{"compound": "(101) surface of α-cristobalite SiO2 with 4.9 NH2 groups per nm²", "system": "band of the torsion of CH3 bonded to N (mixed with the Hf-N stretch of N bonded to two C and Hf; one mode per cell) at the reacting site after the step N-H* + Hf(NEtMe)4 → N-Hf(NEtMe)3* + HNEtMe, 1.6 nm² cell", "method": "PBEsol", "remark": "not checked against measurements; one of several forms of this termination; the product may have lower forms", "out-of-plane IR intensity per cell [km/mol]": 0.0}